Computed values

At the PBEsol+DMFT level, a neutral nickel-on-arsenic antisite (Ni(As)) in As1 Ni1 Zn1 in F-43m (24-atom simulation cell) shows a largest screened d-shell local moment in the paramagnetic phase of 0.284 μ_B and a largest instantaneous d-electron local moment of 0.988 μ_B. At the vdW-DF2 level, a neutral Rh interstitial in La6RuIr2Rh in R3 (30-atom cell, from the pure elements) (remark: doubtful: it includes the strain energy of another functional's geometry) shows a ΔEf of -0.89 eV. According to DFT-PBEsol, Bi2 Ca1 Mn2 in P21/m (remark: not the ground state) has a net spin moment of 1.35 μB/atom. According to hybrid DFT (HSE06), a neutral silver vacancy (V(Ag)) in Ag1 In3 Ti4 in I4/mmm (32-atom supercell, referenced to the pure elements) (remark: doubtful: it includes the strain energy of another functional's geometry) has a ΔEf of 1.82 eV. At the DFT-PBEsol level, Fe5 Ir1 in P4/mmm shows an enthalpy of formation of 0.01 eV atom⁻¹. At the DFT (LDA) level, a (010)-oriented Cu1 P1 S1 surface in Pnma (t_film = 5.3 Å) shows an ionisation energy of 5.14 eV. According to hybrid DFT (HSE06), the (101) surface of CaSc2In3 in P4/mmm (13.6 Å film) has a density of states N(E) averaged over approximately EF ± 0.2 eV of 0.478 states/eV per atom. According to DD-r²SCANH, a nitrogen-for-oxygen substitution (N(O)) (site 2 of 2) in Gd3 O6 Y1 in R-3 (8.33% N doping) has a calculated HOMO-LUMO gap of 3.379 eV, a total magnetic moment per cell of 43 μ_B and a maximum spin magnetic moment on a single atom of 6.966 μ_B. At the DFT-PBEsol level, the (010) face of germanium(IV) oxide (GeO2) in Pna21 (t_film = 14.3 Å) shows a surface energy of 1.47 J/m^2. According to hybrid DFT (HSE06), a rhodium-for-titanium substitution (Rh(Ti)) in MoSi2-type Ti2Pd in I4/mmm (on 1 of 18 sublattice sites) has a density of states N(E) averaged over approximately EF ± 0.4 eV of 0.556 states/eV per atom. According to HISS, the (010) surface of CuBiO2 in C2/m (9.0 Å film) has a calculated band gap Eg of 2.49 eV. According to hybrid DFT (HSE06), a neutral palladium vacancy (V(Pd)) (14-fold site) in Cu4 La1 Pd8 in C2/m (26-atom simulation cell) has a density of states N(E) averaged over approximately EF ± 0.4 eV of 0.306 states/eV per atom. At the optPBE-vdW level, Cr1 Mn3 Ta2 in R-3m shows a density of states N(E) averaged over approximately EF ± 0.4 eV of 1.215 states/eV per atom, a spin polarization ratio near the Fermi energy of 10.45 % and a maximum spin magnetic moment on a single atom of 1.197 μ_B. At the DFT-PBEsol level, Ge substituting for N in Sr3NBi in Pm-3m (1 in 7) (remark: doubtful) shows a total magnetic moment per cell of 0.185 μ_B and a maximum spin magnetic moment on a single atom of 0.059 μ_B. At the mBEEF level, a (10-10)-oriented Ag6 Ba2 In1 surface in P-3m1 (t_film = 10.9 Å) shows a density of states N(E) averaged over approximately EF ± 0.2 eV of 0.379 states/eV per atom. According to hybrid DFT (HSE06), a tin-for-antimony substitution (Sn(Sb)) in a sheet of Ag1 Ga2 S5 Sb1 (on 1 of 4 sublattice sites) (remark: doubtful) has a WF of 4.36 eV. According to PET-OMat-S (machine-learned potential), Sc3HfZr2Ru3Ir3 in Imm2 has an enthalpy of formation of -0.86 eV atom⁻¹. At the DFT (r2SCAN) level, hcp elemental tin shows a lattice constant a of 3.404 Å, a lattice parameter c of 5.384 Å, a mass density of 7.298 g/cc, an average distance from each atom to its closest neighbor of 3.333 Å and a minimum nearest-neighbour distance of 3.333 Å. In the lab, Sn (β (white), I41/amd) shows a density of 7.31 g/cm³ (293 K). At the DFT (LDA) level, Ag1 Pt2 Se4 in I41/amd shows a density of states N(E) averaged over approximately EF ± 0.4 eV of 0.438 states/eV per atom. At the DFT-PBEsol level, a (100)-oriented Ca1 Ge1 Pt2 Si1 surface in P4/nmm (t_film = 8.5 Å) shows a surface energy of 1.07 J/m^2. At the DFT (r2SCAN) level, a (100)-oriented Ca1 Cu1 Ga2 Pt1 surface in I-4m2 (t_film = 4.1 Å) shows an average distance from each atom to its closest neighbor of 2.556 Å, a film thickness measured between the outermost atomic centers of 3.332 Å and a minimum nearest-neighbour distance of 2.474 Å. At the hybrid DFT (HSE06) level, a (10-11)-oriented C1 Hf2 N4 surface in P-3m1 (t_film = 5.7 Å) shows a surface energy of 0.88 J/m^2. According to hybrid DFT (HSE06), a neutral yttrium vacancy (V(Y)) in Ag1 Ga9 Y2 in P4/mmm (24-atom simulation cell) has a density of states N(E) averaged over approximately EF ± 0.4 eV of 0.311 states/eV per atom. According to DFT-PBEsol, Ti3Ta2Ru4Co in P4mm has a C33 of 320.3 GPa, a C44 of 77.63 GPa, a Voigt-Reuss-Hill Poisson ratio ν_VRH of 0.348, a longitudinal wave speed cL in a polycrystal of 5.571 km s⁻¹, a transverse sound velocity vt of the polycrystalline aggregate of 2.687 km s⁻¹ and a Debye temperature from elastic constants of 369.9 K. At the hybrid DFT (HSE06) level, a silicon-for-carbon substitution (Si(C)) (site 1 of 2) in C1 N1 Ti2 in P-1 (on 1 of 6 sublattice sites) shows a ΔE_sub of 4.58 eV. At the DFT (r2SCAN) level, a (11-20)-oriented Bi1 Ge1 Li1 Te3 surface in P3m1 (t_film = 8.5 Å) shows a CBM depth below vacuum of 3.73 eV. According to DFT-PBEsol, Al4 La3 in Immm has a mean atomic volume of 26.8 Å3/atom. At the r²SCAN+D3(BJ) level, ordered SnCd0.75Hg0.25Se2 in R3m shows an enthalpy of formation of -0.35 eV atom⁻¹. According to WC, Hg5SeTe4 in I-4 (remark: doubtful: it includes the strain energy of another functional's geometry) has an enthalpy of formation of -0.17 eV atom⁻¹. According to DFT (r2SCAN), a (100)-oriented Mo1 Ni8 surface in I4/mmm (t_film = 14.9 Å) (remark: doubtful: the cells may be in different spin or electronic states, so their differences needn't come from the stated change) has a density of states N(E) averaged over approximately EF ± 0.2 eV of 1.441 states/eV per atom. At the DFT (r2SCAN) level, ZrNiGa in P-62m shows a mass density of 7.824 g/cc, an average distance from each atom to its closest neighbor of 2.571 Å, a lattice constant a of 6.851 Å, a lattice parameter c of 3.440 Å and a mean interatomic distance between zirconium and its 11 nearest neighbouring atoms of 2.840 Å. At the SG4 level, Y3Sn4 in Cmcm shows a mean atomic volume of 26.4 Å3/atom.